First-principles data

Q: What does vdW-DF give for Ba2Mn2As2O in C2/m?
A: The theoretical largest E_g near the Fermi energy is 0.963 eV and the theoretical E_LUMO − E_HOMO is 0.963 eV.

Q: What does DFT-PBEsol give for the (10-10) face of Co2NiGa3 in P-3m1 (film thickness 10.5 Å)?
A: The average nearest-neighbor distance is 2.393 angstrom, the film thickness t from the outermost nuclear positions is 9.368 angstrom and the minimum distance between any two atoms is 2.289 angstrom.

Task: estimate the DFT-r2SCAN result for InAl5N5As in P3m1.
Answer: mean density of states in a window of roughly ±0.4 eV centred on E_F 0.090 states/eV per atom

Task: estimate the r2SCAN+rVV10 result for a Ni(Mg)[0] center (6-fold site) in Mg3Ni4P4 in C2/m (calculated in a cell of 33 atoms).
Answer: mean density of states in a window of roughly ±0.4 eV centred on E_F 0.408 states/eV per atom

Q: What does HSE06+D3(BJ) give for a Sb(Sn) center (site 2 of 2) in ZrTaSn2S8 in P2/m (site fraction 1/4)?
A: The mean density of states in a window of roughly ±0.4 eV centred on E_F is 0.237 states/eV per atom.

Q: What does HSE03 give for the (11-20) face of BaAu3Si in R3m (film thickness 6.8 Å)?
A: The theoretical band gap is 0.00 eV.

Q: What does r2SCAN+SOC give for the (10-10) face of ZrPdAg in P6_3/mmc (film thickness 12.3 Å) (remark: doubtful: it includes the strain energy of another functional's geometry)?
A: The E_surf is 1.86 J/m^2.

Task: estimate the OFR2 result for Cs2NaUCl6 in Fm-3m.
Answer: highest spin magnetic moment among all atomic sites 2.856 μ_B

Q: What does DFT-HSE06 give for the (101) surface of La9Ga4 in I4/m (9.3 Å film) (remark: doubtful: it includes the strain energy of another functional's geometry)?
A: The E_surf is 0.85 J/m^2.

Q: What does r2SCAN+D3(BJ) give for a S(Au)[0] center in AuHS in Aem2 (calculated in a cell of 48 atoms)?
A: The mean radial shift ⟨Δr⟩ of the defect's first neighbours (negative if inward) is 0.097 angstrom and the maximum change in position of a host atom is 0.149 angstrom.

Task: estimate the DFT-r2SCAN result for a H(O) center (4-fold site) in high-pressure clinoenstatite (magnesium metasilicate) (site fraction 1/24) (remark: doubtful: the cell isn't fully relaxed).
Answer: net spin magnetisation per cell 1 μ_B and highest spin magnetic moment among all atomic sites 0.132 μ_B

Q: What does r2SCAN+D3(BJ) give for a sheet of HgGaTeI in P3m1 (2 layers) (remark: doubtful)?
A: The ionization potential (IP) is 4.92 eV.

Q: What does DFT-HSE06 give for a Pd(Au)[0] center in Mg4Pd3Au in R-3m (32-atom supercell, elemental reference states) (remark: doubtful: it includes the strain energy of another functional's geometry)?
A: The defect formation energy is -0.58 eV.

Q: What does OFR2 give for a V(S)[0] center (next to 3 Mg and 1 Zn) in ordered Mg0.25Cd0.5Zn0.25S in R3m (32-atom supercell, elemental reference states) (remark: doubtful: it includes the strain energy of another functional's geometry)?
A: The defect formation energy is 4.24 eV.

Task: estimate the DFT-r2SCAN result for the (010) face of NbCo in Pnma (film thickness 7.9 Å).
Answer: mean density of states in a window of roughly ±0.2 eV centred on E_F 0.971 states/eV per atom

Q: What does DFT-HSE06 give for the (100) face of Ba2ZnBi2 in Cmc2_1 (film thickness 4.9 Å) (remark: doubtful: it includes the strain energy of another functional's geometry)?
A: The E_surf is 0.48 J/m^2.

Task: estimate the DFT-HSE06 result for the (10-11) face of Ta6Al7 in R-3m (film thickness 4.4 Å).
Answer: theoretical band gap 0.00 eV

Q: What does vdW-DF-cx give for the (100) face of ScNi2Al2 in P4/nmm (film thickness 3.8 Å)?
A: The WF is 4.02 eV.

Q: What does MS-PBEl give for TaPdZn2 in P4/mmm (remark: doubtful: it includes the strain energy of another functional's geometry)?
A: The heat of formation is -0.23 eV/atom.

Q: What does DFT-HSE06 give for the (100) face of Ba4SnF10 in I4/m (film thickness 9.6 Å)?
A: The E_vac − E_CBM is 1.00 eV.

Q: What does DFT-PBEsol give for the (100) face of BaMn2Bi2 in I4/mmm (film thickness 6.8 Å) (remark: not the ground state)?
A: The mean density of states in a window of roughly ±0.2 eV centred on E_F is 0.676 states/eV per atom and the highest spin magnetic moment among all atomic sites is 3.075 μ_B.

Q: What does DFT-r2SCAN give for a Mn(Ir) center in ZrIrCoZn in F-43m (site fraction 1/8) (remark: doubtful: the cells may be in different spin or electronic states, so their differences needn't come from the stated change)?
A: The mean density of states in a window of roughly ±0.4 eV centred on E_F is 0.537 states/eV per atom and the net spin magnetisation per cell is 6.428 μ_B.

Task: estimate the DFT-PBEsol result for the (100) face of Ba3In2Ge2 in Immm (film thickness 11.2 Å).
Answer: E_surf 0.77 J/m^2

Q: What does HISS give for the (110) surface of Ga2Si2O7 in C2/m (9.7 Å film)?
A: The ionization potential (IP) is 9.87 eV.

Task: estimate the DD-RSH-CAM result for CuGa2PS2 in I-4m2.
Answer: theoretical band gap 1.97 eV

Q: What does DFT-HSE06 give for the (10-10) face of MnSn in P6/mmm (film thickness 16.9 Å) (remark: doubtful: it includes the strain energy of another functional's geometry)?
A: The E_surf is 0.46 J/m^2.

Task: estimate the DFT-HSE06 result for ZrRh8Sb2 in Immm (remark: doubtful: it includes the strain energy of another functional's geometry).
Answer: heat of formation -0.59 eV/atom

Task: estimate the DFT-PBEsol result for KLiMnCl6 in P312.
Answer: magnetization M 0.33 Bohr magnetons per atom

Task: estimate the DFT-PBEsol result for a Pt(Ga)[0] center (5-fold site) in SrPtGa6 in P4/mmm (calculated in a cell of 32 atoms).
Answer: mean density of states in a window of roughly ±0.4 eV centred on E_F 0.333 states/eV per atom

Q: What does DFT-r2SCAN give for a P(C) center in cubic diamond (carbon) (site fraction 1/32)?
A: The cell parameter a is 3.618 angstrom, the average distance from the impurity site to the 4 nearest atoms is 1.714 angstrom and the ΔV/V (per-atom volumes) is 4.698 %.

Task: estimate the optB86b-vdW result for a V(Pd)[0] center (site 3 of 5) in HfPd14Ag in P4/mmm (32-atom supercell, elemental reference states) (remark: doubtful: it includes the strain energy of another functional's geometry).
Answer: defect formation energy 1.64 eV

Task: estimate the DFT-PBEsol result for AuAl in P6_3/mcm.
Answer: heat of formation -0.32 eV/atom
In experiments on AuAl (β), the formation enthalpy is -77.4 kJ/mol, or -0.401 eV/atom.